Simulation summary

crystal	method	remark	log_10 K (25 °C)
ligand exchange between [SnF3(OH)3]²⁻ and HF in water (yielding [SnF4(OH)2]²⁻ + H2O)	PBE0-D3(BJ)/SMD//B3LYP-D4 with no outer waters	not checked against measurements, and ωB97M-V/SMD's mean absolute error on binding constants is 8.1 log units	9.3
the aqueous equilibrium [GeF(OH)4]⁻ + HF ⇌ [GeF2(OH)3]⁻ + H2O	PBE0-D3(BJ)/SMD//B3LYP-D4 with no outer waters	not checked against measurements, and ωB97M-V/SMD's mean absolute error on binding constants is 8.1 log units	9.6